First-principles data

a-SiO₂ slab with 4.1 surface OH per nm², reaction O-H* + HfCl4 → O-HfCl3* + HCl at a full inhibitor layer of bis(dimethylamino)dimethylsilane (bound by SiMe2(NMe2)2 + H* → SiC4H12N* + C2H7N; 2.1 per nm²), less one molecule per cell,, cell footprint 1.45 nm²; r2SCAN+rVV10 (remark: an unconfirmed saddle; one patch of a glass that a learned potential made; the reference layer relaxed to a lower form; the slab has a lower form); r‡(H–Cl) for the reacting atoms: 1.32 angstrom; r‡(Hf–O) for the reacting atoms: 2.01 angstrom; reacting oxygen–hydrogen distance at the transition state, shortest of 3: 0.98 angstrom; d(O–H)_TS, longest of 3 reacting pairs: 2.20 angstrom; r‡(Hf–Cl) for the reacting atoms: 2.78 angstrom
gas-phase reaction HfF4(OH2) → HfF4 + H2O; a collision-limit estimate on PBE0-D3(BJ) (remark: not checked against measurements); common logarithm of an upper bound on the high-pressure-limit rate constant in s⁻¹ at 200 °C: 8.8; common logarithm of an upper bound on the high-pressure-limit rate constant in s⁻¹ at 300 °C: 10.0; common logarithm of an upper bound on the high-pressure-limit rate constant in s⁻¹ at 400 °C: 10.9
amorphous In-Ga-Zn oxide (In:Ga:Zn = 1:3:2), Ga atom (bonded to 5 O; 3.75 Å from the defect) at interstitial H (charge -1; as a hydroxyl; nearest metals Ga at 2.5 Å, Zn at 2.5 Å, Ga at 2.6 Å, In at 3.0 Å and Zn at 3.4 Å); HSE06 on r2SCAN geometries (remark: such values missed their lab check; a learned potential made the glass; metals trap two of the electrons, and in HSE06 such forms are almost never as stable as charge +1); ⁷¹Ga NMR quadrupolar coupling parameter C_Q: 16.3 MHz
disordered RuO₂ adlayer on Ru(0001) with surface OH coverage of 3.8 per nm² (model of native RuOx on Ru), reaction [C4H9S]* + Ru(tmm)(CO)3 → [C4H9S]Ru(tmm)(CO)2* + CO (Ru(tmm)(CO)3 = tricarbonyl(trimethylenemethane)ruthenium) at a full inhibitor layer of butanethiol (bound by BuSH + OH* → C4H9S* + H2O; 3.8 per nm²), less one molecule per cell,, cell footprint 1.57 nm², gas pressure set to 10 Pa; transition-state theory on rev-vdW-DF2//r2SCAN+rVV10 (remark: not checked against measurements; an unconfirmed saddle; its electronic state is in doubt; one patch of a glass that a learned potential made; the reference layer relaxed to a lower form; with estimated vibrations); Arrhenius activation energy at 250 °C, relative to the adsorbed state: 2.03 eV; log k (base 10, k in s⁻¹) for the surface reaction from the adsorbed state at 250 °C: -7.1; log10 of the backward rate constant (s⁻¹) at 250 °C: 5.4; log10 of the reaction probability at 250 °C: -20.9
Si3Ge (P-4m2) with B on 2.08% of the Ge sites (2.5×10²⁰ cm⁻³), ordered alloy, periodic array of neutral dopants, at the undoped r2SCAN lattice, no spin-orbit coupling; TASK on r2SCAN geometries (remark: not checked against measurements); energy shift of the top of the valence band on doping, with the cores of the host atoms lined up: 0.029 eV; valence-band-edge spectral weight after doping: 99 %; B contribution to the valence band maximum: 0.9 %; doping-induced conduction band edge shift (aligned at the host cores): 0.027 eV; conduction-band-edge spectral weight after doping: 99 %; boron character of the conduction band edge: 0.2 %
amorphous organosilicate dielectric (SiCOH) averaging 0.67 methyl groups per silicon atom (simulated as Si₂₇C₁₈O₄₅H₅₄), reaction Si-CH3 + H2O → Si-OH + CH4 of one molecule with one Si-CH3 bond, at one 1.83 Å Si–C linkage selected for a low-energy saddle point, target Si bonded to 3 O and 1 C, leaving C to 3 H and 1 Si, with Si–C–X angles of 110°, 111° and 113°; transition-state theory on r2SCAN+rVV10 (remark: not checked against measurements; the glass is a bond-switching model; no tunnelling or back reaction); log₁₀(k_0/s⁻¹) at 900 °C, with the zero-point term absorbed into the prefactor k_0: 12.1
a shorted capacitor of wurtzite Al0.67Sc0.33N (0001) between Ti-ended TiN(111) electrodes, 8 cation planes thick, ordered alloy with zigzag chains of the rarer cation, at +2% biaxial strain, rock-salt TiN strained to fit the film, abrupt single-domain model; LDA on r2SCAN+rVV10 geometries (remark: the same calculation in HSE06 missed its lab check; a band edge may be pinned at the Fermi level); n-type Schottky barrier with polarisation pointing away from the interface: 0.28 eV; n-type Schottky barrier with polarisation pointing towards the interface: 1.18 eV; hole Schottky barrier height with polarization pointing away from the interface: 2.24 eV; hole barrier height for polarization directed toward the interface: 1.34 eV
bixbyite In₂O₃ (Ia3̄, cubic), tin–oxygen complex (Sn_{In}–Oᵢ), defect charge -1, In site with CN = 6, host d(In–O) = 2.13–2.23 Å; r2SCAN meta-GGA; atoms-in-molecules (AIM) charge of one oxygen atom 3.3 Å from the defect's center: -1.28 e; average partial charge from Bader analysis of 2 oxygen atoms 3.4 Å away from the defect center: -1.28 e; atoms-in-molecules (AIM) charge of one indium atom 3.4 Å from the defect's center: 1.93 e; atoms-in-molecules (AIM) charge of one indium atom 3.5 Å from the defect's center: 1.93 e